{"compound": "KIrO2", "space_group": "P63/mmc", "system": "(0001) surface", "method": "r2SCAN", "vacuum work function [eV]": 2.00}
{"compound": "TiIr₂Be", "space_group": "Fm3̄m", "method": "r2SCAN", "V/N [A^3/atom]": 13.0}
{"compound": "Zn₃BeSe₄", "space_group": "R3m", "method": "r2SCAN", "mass per unit volume [g/cm³]": 5.06, "decomposition energy (negative if stable) [meV/atom]": 31, "cohesive energy Ec [eV per atom]": 3.13}
{"compound": "LiV₂O₅", "space_group": "Cmc2₁", "method": "r2SCAN+U", "K0 [GPa]": 75}
{"compound": "CuRhO₂", "space_group": "P6₃/mmc", "method": "r2SCAN+U", "mass per unit volume [g/cm³]": 7.02, "decomposition energy (negative if stable) [meV/atom]": -49}
{"compound": "LaPd₄Ag", "space_group": "Cmmm", "method": "r2SCAN", "total magnetic moment per atom [μ_B/atom]": 0.00}
{"compound": "CaTi2SnO6", "space_group": "Pmc21", "method": "r2SCAN", "mass per unit volume [g/cm³]": 4.87, "decomposition energy (negative if stable) [meV/atom]": 72, "cohesive energy Ec [eV per atom]": 6.11}
{"compound": "BaAg₂SnTe₄", "space_group": "I4̄2m", "method": "r2SCAN+rVV10", "total magnetic moment per atom [μ_B/atom]": 0.00}
{"compound": "Li₃Ag₂F₄", "space_group": "P3̄m1", "method": "r2SCAN, quasi-harmonic to first order", "αV/3 at room temperature (r2SCAN) [ppm/°C]": 31.3, "thermodynamic Gruneisen parameter γth at room temperature from the r2SCAN meta-GGA": 2.12, "thermal pressure coefficient αK_T at room temperature calculated with r²SCAN [MPa/K]": 7.36}
{"compound": "(110)-oriented CdAlSiAs₃ surface", "space_group": "Cc", "method": "r2SCAN", "surface energy per unit area [J/m2]": 0.60}
{"compound": "ilmenite sodium niobate", "method": "r2SCAN", "total magnetic moment per atom [μ_B/atom]": 0.00}
{"compound": "Ca5Tm10H4O10F16", "space_group": "P-3m1", "method": "r2SCAN", "remark": "4f moments left out", "total magnetic moment per atom [μ_B/atom]": 0.00}